1. NbWS$_{4}$ in No. 8, ultrathin sheet, number of layers: 1: r2SCAN+D3(BJ) mean distance to the nearest neighbour 2.419 Å, height between the outermost atoms 3.124 Å, lattice constant a 3.263 Å, lattice constant b 5.664 Å
2. (11$\bar{2}$0)-oriented GaAlO$_{3}$ surface in No. 160, 7.7 Å thick layer: PBEsol mean distance to the nearest neighbour 1.837 Å, distance between the film's outermost nuclei 7.500 Å, shortest distance between two atoms 1.706 Å
3. wurtzite InP in P63mc, (10-10) surface, 14.6 Å film: PBE mean distance to the nearest neighbour 2.546 Å, distance between the film's outermost nuclei 12.67 Å, shortest distance between two atoms 2.471 Å
4. (100)-oriented InGaAlSb$_{3}$ surface in No. 44, 11.1 Å thick layer: PBEsol mean distance to the nearest neighbour 2.679 Å, distance between the film's outermost nuclei 9.611 Å, shortest distance between two atoms 2.615 Å
5. (110)-oriented B1 zirconium(III) nitride surface, 8.1 Å thick layer: PBE mean distance to the nearest neighbour 2.193 Å, distance between the film's outermost nuclei 6.318 Å, shortest distance between two atoms 2.166 Å
6. (11$\bar{2}$0)-oriented 4H-zinc monosulfide surface, 9.6 Å thick layer: PBE mean distance to the nearest neighbour 2.308 Å, distance between the film's outermost nuclei 7.982 Å, shortest distance between two atoms 2.261 Å
7. AuAl, (100) thin film, ca. 13 Å thick, outermost aluminum exchanged for thallium: PBE mean distance to the nearest neighbour 2.639 Å, height between the outermost atoms 12.77 Å, distance from a replaced site to the nearest atom of the rest of the film 3.023 Å
8. (100)-oriented rutile hafnium(IV) oxide surface, 7.3 Å thick layer: PBE mean distance to the nearest neighbour 2.024 Å, distance between the film's outermost nuclei 6.863 Å, shortest distance between two atoms 1.998 Å
9. Fe$_{2}$O$_{3}$ (diiron trioxide) in No. 167, (10$\bar{1}$1) facet, 5.8 Å thick layer: PBEsol mean distance to the nearest neighbour 1.805 Å, distance between the film's outermost nuclei 5.387 Å, shortest distance between two atoms 1.756 Å
10. (11$\bar{2}$0)-oriented LaY surface in No. 156, 3.7 Å thick layer: PBE mean distance to the nearest neighbour 3.473 Å, distance between the film's outermost nuclei 1.926 Å, shortest distance between two atoms 3.423 Å
11. AgBiO2 in C2/m, (010) surface, 7.1 Å film: PBEsol mean distance to the nearest neighbour 2.055 Å, distance between the film's outermost nuclei 5.349 Å, shortest distance between two atoms 2.017 Å
12. Al$_{3}$Co, (111) thin film, ca. 11 Å thick, outermost aluminum exchanged for silver: LDA mean distance to the nearest neighbour 2.482 Å, height between the outermost atoms 8.807 Å, distance from a replaced site to the nearest atom of the rest of the film 2.668 Å
13. (101)-oriented φ-AgIn$_{2}$ surface, 4.5 Å thick layer: PBE mean distance to the nearest neighbour 2.921 Å, distance between the film's outermost nuclei 3.241 Å, shortest distance between two atoms 2.910 Å
14. (11$\bar{2}$0)-oriented GaAlNP surface in No. 156, 7.0 Å thick layer: PBEsol mean distance to the nearest neighbour 2.019 Å, distance between the film's outermost nuclei 6.397 Å, shortest distance between two atoms 1.801 Å
15. (100)-oriented AuTlSe$_{2}$ surface in No. 119, 3.7 Å thick layer: r2SCAN mean distance to the nearest neighbour 2.542 Å, distance between the film's outermost nuclei 2.159 Å, shortest distance between two atoms 2.371 Å
16. (110)-oriented Ti$_{2}$MnCo surface in No. 123, 6.3 Å thick layer: PBE mean distance to the nearest neighbour 2.517 Å, distance between the film's outermost nuclei 4.281 Å, shortest distance between two atoms 2.424 Å
17. (110)-oriented FeCoPd surface in No. 107, 7.8 Å thick layer: PBEsol mean distance to the nearest neighbour 2.406 Å, distance between the film's outermost nuclei 5.807 Å, shortest distance between two atoms 2.277 Å
18. (11$\bar{2}$0)-oriented MgCdS$_{2}$ surface in No. 156, 6.1 Å thick layer: PBEsol mean distance to the nearest neighbour 2.418 Å, distance between the film's outermost nuclei 4.426 Å, shortest distance between two atoms 2.374 Å
19. (101)-oriented tetragonal tungsten silicide surface in No. 139, 5.9 Å thick layer: PBEsol mean distance to the nearest neighbour 2.539 Å, distance between the film's outermost nuclei 4.701 Å, shortest distance between two atoms 2.532 Å
20. (11$\bar{2}$0)-oriented NbSiC$_{2}$ surface in No. 160, 4.8 Å thick layer: PBE mean distance to the nearest neighbour 1.894 Å, distance between the film's outermost nuclei 3.342 Å, shortest distance between two atoms 1.824 Å
21. (110)-oriented GeSiO$_{4}$ surface in No. 20, 10.0 Å thick layer: r2SCAN mean distance to the nearest neighbour 1.652 Å, distance between the film's outermost nuclei 6.613 Å, shortest distance between two atoms 1.610 Å
22. Sc2Sb2S3Te3 in Cm, sheet, 2 layers: PBE+D3(BJ) mean distance to the nearest neighbour 2.656 Å, height between the outermost atoms 16.93 Å, mean spacing of the layers 9.694 Å
23. (110)-oriented WCu surface in No. 123, 7.5 Å thick layer: PBE mean distance to the nearest neighbour 2.573 Å, distance between the film's outermost nuclei 5.503 Å, shortest distance between two atoms 2.536 Å
24. (001)-oriented Ta$_{2}$WSi$_{6}$ surface in No. 21, 13.0 Å thick layer: PBEsol mean distance to the nearest neighbour 2.542 Å, distance between the film's outermost nuclei 10.99 Å, shortest distance between two atoms 2.510 Å
25. NiAl (nickel monoaluminide), (11$\bar{2}$0) thin film, approx. thickness: 8 Å, orientation: {110} (parent cubic basis), substitution: Ga for outermost Al: PBE mean distance to the nearest neighbour 2.459 Å, height between the outermost atoms 7.044 Å, distance from a replaced site to the nearest atom of the rest of the film 2.533 Å
26. (11$\bar{2}$0)-oriented MgCdZnTe$_{3}$ surface in No. 156, 9.1 Å thick layer: PBE mean distance to the nearest neighbour 2.714 Å, distance between the film's outermost nuclei 7.521 Å, shortest distance between two atoms 2.626 Å
27. WMoGeSi3 in Amm2, (010) surface, 4.6 Å film: PBEsol mean distance to the nearest neighbour 2.532 Å, distance between the film's outermost nuclei 2.836 Å, shortest distance between two atoms 2.503 Å
28. InGaSe$_{3}$ in No. 160, ultrathin sheet, 2-layer stack: PBE+D3(BJ) mean distance to the nearest neighbour 2.507 Å, height between the outermost atoms 16.06 Å, mean spacing of the layers 9.549 Å
29. (010)-oriented Li$_{3}$Mg$_{2}$ surface in No. 12, 9.6 Å thick layer: PBE mean distance to the nearest neighbour 2.892 Å, distance between the film's outermost nuclei 7.259 Å, shortest distance between two atoms 2.881 Å
30. (111)-oriented MnCo$_{3}$ surface in No. 221, 3.9 Å thick layer: PBEsol (remark: doubtful) mean distance to the nearest neighbour 2.290 Å, distance between the film's outermost nuclei 1.894 Å, shortest distance between two atoms 2.290 Å
31. rutile-type PdF2 in P42/mnm, (001) surface, 3.5 Å film: PBEsol mean distance to the nearest neighbour 1.931 Å, distance between the film's outermost nuclei 1.576 Å, shortest distance between two atoms 1.931 Å
32. InSb (indium monoantimonide), (110) thin film, ca. 9 Å thick, outermost antimony exchanged for phosphorus: PBEsol mean distance to the nearest neighbour 2.633 Å, height between the outermost atoms 6.774 Å, distance from a replaced site to the nearest atom of the rest of the film 2.546 Å